Calculated properties

r²SCAN+U+rVV10 gives SnMn5O12 (C2/m, No. 12) (at 300 K) a lattice thermal conductivity κL in the a direction of 64 W/mK, a κph ∥ b of 58 W/mK and a lattice thermal conductivity along the c axis of 3.5 W/mK.
hybrid DFT (HSE06) gives zircon-type scandium vanadate (I41/amd, No. 141) an ion-clamped dielectric constant of 4.31, a refr. index of 2.08, a Δn of 0.171, an optical reflectivity at photon energies below Eg of 0.122 and an electronic polarizability of 8.80 Å³ per formula unit.
DFT (r2SCAN) predicts that CuSeO4 (C2/c) (at 300 K) has a phonon frequency at 50% of cumulative κ_lat (grain size 100 nm) of 63 cm-1 and a phonon frequency at 90% of cumulative κ_lat (grain size 100 nm) of 224 cm-1.
r²SCAN+rVV10 predicts that IrAsS4 (C2/m, No. 12) (at 600 K) has a median group speed of heat-carrying modes in the direction of poorest heat conduction of 1.1 km/s and a median relaxation time τ of the heat carriers in the most thermally resistive direction of 41 ps.
r²SCAN + SOC gives holes in vacancy-ordered double perovskite Cs2PtBr6 (Fm-3m) (remark: The undoped crystal's own electrons and holes change the coefficient by 10 μV/K or more up to 10¹⁸ per cm³ at 900 K, and the second set's often at heavier doping and lower temperature too. Those values hang on the gap, and on giving electrons and holes the same relaxation time. r2SCAN usually makes a gap too narrow. HSE06 gives these bands a gap of 2.20 eV) a 600 K Seebeck coefficient when doped to 1e+18 carriers per cubic centimeter of 807 μV/K, a 600 K Seebeck coefficient when doped to 1e+19 carriers per cubic centimeter of 609 μV/K, a 600 K Seebeck coefficient when doped to 1e+20 carriers per cubic centimeter of 412 μV/K and a 600 K Seebeck coefficient when doped to 1e+21 carriers per cubic centimeter of 221 μV/K.
HSE06 + SOC predicts that NbCuN2 (R-3m, No. 166) has a 600 K thermoelectric power (TEP) without doping of 63 μV/K and a 900 K thermoelectric power (TEP) without doping of -7 μV/K.
DFT (r2SCAN) predicts that La3Y13O24 (C2) has a wavenumber ν̃ of the most intense IR line of 344 cm-1, an integrated molar absorption coefficient of the strongest IR band of 3659 km/mol, a total IR intensity of 34334 km/mol and an ωLO,max of 608 cm-1.
r²SCAN+rVV10 and r²SCAN predicts that FeC6N6H4 (P21/c, No. 14) has a wavenumber ν̃ of the most intense IR line of 3093 cm-1, an integrated molar absorption coefficient of the strongest IR band of 10714 km/mol, a total IR intensity of 35695 km/mol and an ωLO,max of 3232 cm-1.